Simulation summary

Within PBEsol, an adsorbed Pt monomer on compressively strained Rh(111) (1.5%, biaxial) is found to have a nearest-neighbor Rh distance at the saddle point of the minimum-barrier hop of 2.46 Å, a saddle-point height over the outermost atom of the clean surface, lowest-energy hopping path of 2.02 Å, a Bader charge at the saddle point for the most favorable hop of -0.21 e and an adatom spin moment magnitude (Hirshfeld) at the lowest-barrier hopping saddle point of 0.00 μ_B.

Within r²SCAN, Si substituting for P at the P core of a 90° Shockley partial in gallium(III) phosphide (F-43m) (Burgers vector 1/6⟨112⟩, line along ⟨110⟩, glide plane (111), core structure: glide set, with the double-period reconstruction, one defect per 15.4 Å of line) (remark: not checked against measurements) is found to have a 0/-1 charge-state transition energy in the bulk crystal, away from the dislocation, referenced to the bulk valence band edge of 0.08 eV.

Within r2SCAN+rVV10//rev-vdW-DF2, CH3 adsorbed on Ru(0001) precovered with 1.3 hfac per nm² (1.59 nm² cell, hfac: hexafluoroacetylacetonate) (remark: the same calculation in rev-vdW-DF2 missed its lab check on clean surfaces; the clean surface's cell may differ in width) is found to have a coverage-induced change in adsorption energy from the clean surface (positive if weaker) of -0.03 eV.

Within HSE06//r2SCAN+rVV10, the reaction HCl(g) → Cl(surface) + 1/2 H2(g) on Ge(111) bearing one Cl per top Ge atom, following adsorption of 1.6 Cl per nm² (surface area of 1.25 nm² per cell) (remark: r2SCAN+rVV10 missed its lab check on metals; a rebuilt layer, which a real surface needn't reach) is found to have a mean reaction energy between zero coverage and this coverage of 0.68 eV.

Within r2SCAN+rVV10, wurtzite GaN co-doped with Li (8.33% of cation sites) and Ta (8.33% of cation sites) (stress-free, single Ga40Li4Ta4N48 special quasirandom structure, collective polarization reversal through the hexagonal-BN-like intermediate) is found to have an average volume per cation in the transition-state structure of 22.44 Å³, an axial ratio c/a of the saddle-point configuration of 1.402 and a calculated electronic band gap (at the transition state) of 1.51 eV.

A Zn atom (bonded to 4 O; 3.94 Å from the defect) at interstitial H (charge -1; as a hydroxyl; nearest metals Zn at 2.5 Å, Zn at 2.5 Å, Zn at 2.7 Å, Ga at 2.8 Å and In at 3.1 Å) in amorphous In-Ga-Zn oxide (In:Ga:Zn = 1:1:2) was studied in HSE06 on r2SCAN geometries (remark: such values missed their lab check; a learned potential made the glass; it may ionize in a larger cell; metals trap two of the electrons, and in HSE06 such forms are almost never as stable as charge +1; includes a lasting rearrangement of the glass), where its C_Q (e²qQ/h) of ⁶⁷Zn equals -20.4 MHz.

the gas-phase abstraction NbH3Cp2 + NH2 → NbH2Cp2 + NH3 was studied in ωB97M-V//ωB97X-D3(BJ), where its Eckart tunneling coefficient of the highest-lying transition state at 100 °C equals 1, its Eckart tunneling coefficient of the highest-lying transition state at 200 °C equals 1, its Eckart tunneling coefficient of the highest-lying transition state at 300 °C equals 1 and its Eckart tunneling coefficient of the highest-lying transition state at 400 °C equals 1.

The etch step HBr(g) → Br (on 1 In) + H (on 1 O) (HBr splitting its H-Br bond, starting over In and O) on fluorinated bixbyite In2O3(111) with 10.1 F/nm² (surface area of 1.78 nm² per cell) was studied in rev-vdW-DF2//r2SCAN+rVV10 (remark: not checked against measurements; the surface has many forms, and lower ones may exist), where its ΔE from the separated reactants to the product equals -0.85 eV.

Hafnium-site copper in hafnium orthosilicate (I4_1/amd) (charge -1, spin 1, about C2v symmetry, nucleus: O with 1 Si at 1.63 Å and 2 Hf at 2.13 to 2.29 Å, 4.44 Å from the atom with the most spin, mean of 2 alike) was studied in DD-PBE0 on HSE06 geometries, where its ¹⁷O hyperfine coupling (Axx + Ayy + Azz)/3 equals -1.74 MHz, its anisotropic part b of the ¹⁷O hyperfine interaction (A∥ = a_iso + 2b) equals -1.13 MHz, its ¹⁷O quadrupolar coupling constant CQ equals -3.10 MHz and its atomic spin population (Voronoi partitioning) equals 0.012 electrons.

Within RPBE on rescaled r2SCAN geometries, the oxygen interstitial in niobium mononitride (P-6m2) (energetically preferred site, O with 3 Nb and 6 N neighbors, H2O as the O source, H2 released) (remark: not checked against measurements) is found to have an energy of solution ΔE_sol (ZPE not included) of 3.04 eV and a dissolution energy with r2SCAN zero-point correction of 2.87 eV.

An ordered monolayer of the thiol C18H38S (R-SH → RS* + H*, R = octadecyl, H* on a surface anion) on bare RuO2(110) (3.4 molecules per nm², 2 per cell) was studied in BEEF-vdW on rev-vdW-DF2 geometries (remark: not checked against measurements; r2SCAN+rVV10's magnetism here may be an artefact; without spin, though the layer may be magnetic), where its per-molecule reaction energy ΔEr (from the uncoated surface and gaseous reactant, ΔEr < 0 favorable) equals -2.76 eV.

the aqueous [Cu(C2H8N2)3]²⁺ ion (octahedral, doublet, ligand bound by 6 amine N; ligand, in any protonation state: ethylenediamine) was studied in B3LYP-D4/C-PCM with no outer waters, where its highest harmonic vibrational frequency equals 3575 cm⁻¹.

Within r2SCAN+rVV10//rev-vdW-DF2, CHOH adsorbed on Ir(111) precovered with 1.9 (MeCp) per nm² (1.61 nm² cell) (remark: the same calculation in rev-vdW-DF2 missed its lab check on clean surfaces; the clean surface's cell may differ in width) is found to have a coverage-induced change in adsorption energy from the clean surface (positive if weaker) of 0.20 eV.

Within RPBE on r2SCAN geometries, Sn on N's site in Nb4N3 (I4/mmm) (the lowest of the inequivalent sites, rich limits set by the pure elements or spontaneous vacancies, ignoring other compounds) (remark: not checked against measurements) is found to have a defect formation energy of dissolved Sn, Nb-rich chemical potentials, bulk Sn reference of 7.14 eV and a defect formation energy of dissolved Sn, N-rich chemical potentials, bulk Sn reference of 8.97 eV.

the cleavage by aqueous HF of the Ti–N bond in a TiF3-NH2 cluster modeling the oxidized surface of titanium nitride (3 additional explicit water molecules, 1 M etchant, pathway in which the metal first binds the incoming group) was studied in PBE0-D3(BJ)/SMD//B3LYP-D4 (remark: this method missed its lab check; includes the metal's uptake of water; the metal may hold too few waters), where its Gibbs free energy of the reactant complex relative to the separated reactants at 25 °C equals -86.0 kJ/mol, its Gibbs free energy of the first transition state (Ti-F bond formation and H transfer) relative to the separated reactants at 25 °C equals -61.1 kJ/mol, its Gibbs free energy of the intermediate (bond intact, new non-water ligand on the metal) relative to the separated reactants at 25 °C equals -121.4 kJ/mol, its ΔG of TS2 vs. separated reactants (Ti–N cleavage, 25 °C) equals -60.3 kJ/mol and its free energy of the product complex with respect to the isolated reactants at 25 °C equals -125.9 kJ/mol.

H diffusion along the coincidence interface of Mo(110) with Ti-terminated TiN(111) (matched at 14:13 surface cells, rotated by 0.8°, TiN strained by 0.2% and -2.7%) was studied in PBEsol (remark: the same calculation in r2SCAN missed its lab check; an idealized interface), where its Q = E_f + Em along [-111] (E_f = 0 if no defect must form) equals 0.66 eV, its Q = E_f + Em along [1-12] (E_f = 0 if no defect must form) equals 0.66 eV, its minimum activation energy over directions, referenced to bulk diffusion equals 0.50 eV and its lowest grain-boundary diffusion activation energy relative to bulk, including the segregation energy equals -0.55 eV.